DFT results

- Sr₂Ge₃ (space group #63): r²SCAN free-carrier plasma frequency 3.29 eV, root mean square (RMS) electron velocity on the Fermi surface 5.04 ×10⁵ m/s, electrical resistivity times electron MFP 25.3 ×10⁻¹⁶ Ω m², smallest intraband plasma frequency 1.95 eV, ħω_p (max) 4.44 eV, product of bulk resistivity and mean free path (ρ0λ) along the optimal axis 14.6 ×10⁻¹⁶ Ω m²